An O atom (bonded to 1 Ga and 2 Zn at 1.84 to 1.94 Å) in amorphous InGaZnO4 of low density (4.75 g/cm³) (defect-free, quenched sample 1) was studied in r2SCAN with semicore states (remark: such values missed their lab check; a learned potential made the glass), where its quadrupole coupling C_Q of ¹⁷O equals 5.15 MHz.